Computed values

Calculations on Au2AgIn in Pmmn with r2SCAN meta-GGA (remark: doubtful: it includes the strain energy of another functional's geometry) yield an E_form of -0.2 eV per atom.
Calculations on ordered RbAl0.5Ga0.5S2 in Pm, no. 6 (2 + 2 superlattice) with PET-OMat-S (machine-learned potential) yield an E_form of -1.2 eV per atom.
With DFT (PBEsol), we obtain for HfZrIr3Ni3 in Pmm2, no. 25 (1 + 1 superlattice) an E_form of -0.6 eV per atom.
With HSE06 hybrid DFT, we obtain for MgAl2Se4 in P-42m, no. 111 an E_form of -1.1 eV per atom.
Calculations on BGe2As in I-42d, no. 122 with MS2 (remark: doubtful: it includes the strain energy of another functional's geometry) yield an E_form of 0.0 eV per atom.
Calculations on an ultrathin sheet of Ta2CSeTe with PET-MAD-S 1.6 (machine-learned potential) (remark: doubtful: it includes the strain energy of another functional's geometry) yield an E_form of -0.7 eV per atom.
With SCAN+rVV10, we obtain for MgMnMo2O8 in P2, no. 3 (1 + 1 superlattice) (remark: doubtful: it includes the strain energy of another functional's geometry) an E_form of -2.4 eV per atom.
With PET-MAD-S 1.6 (machine-learned potential), we obtain for RhAuCd2In2 in P4mm, no. 99 (3 + 3 superlattice) an E_form of -0.2 eV per atom.
With r2SCAN meta-GGA, we obtain for Ti2Fe2Ir2AlGa in P-4m2 (2 + 2 superlattice) an E_form of -0.7 eV per atom.
With r2SCAN meta-GGA, we obtain for ordered Mo0.5W0.5Co4Pt in P-4m2, no. 115 (1 + 1 superlattice) (remark: doubtful) an E_form of 0.0 eV per atom.
Calculations on AgAuC2O6 in R32, no. 155 (2 + 2 superlattice) with SevenNet-l3i5 (machine-learned potential) yield an E_form of -0.7 eV per atom.
Calculations on ordered Sn3Te0.5Se0.5 in Pmm2, no. 25 (2 + 2 superlattice) with DFT (PBEsol) (remark: doubtful: differences from other cells or methods may come from unequal k-meshes, smearings or other settings) yield an E_form of -0.2 eV per atom.
Calculations on K2BiSbS2Te2 in Pm, no. 6 (1 + 1 superlattice) with MACE-MPA-0 (machine-learned potential) yield an E_form of -0.7 eV per atom.
With DFT (PBEsol), we obtain for Cs6TeSe5 in P31m, no. 157 an E_form of -0.9 eV per atom.
Calculations on Ag2SnAs2 in P-3m1, no. 164 with HSE06 hybrid DFT (remark: doubtful: it includes the strain energy of another functional's geometry) yield an E_form of 0.1 eV per atom.
Calculations on Ag2SiSSe2 in Cmc21 with mBEEF (remark: doubtful: it includes the strain energy of another functional's geometry) yield an E_form of -0.3 eV per atom.